## BHO2 (P1)
r²SCANh results
net spin moment: 0.0 μ_B/atom